First-principles data

BaB2Se4 in Cccm, H at an interstitial site / DD-RSH-CAM (remark: further charges may be stable) / charge-state transition level (+1/-1) referenced to the VBM 1.61 eV / charge-state transition level (+1/-1) under the CBM 1.42 eV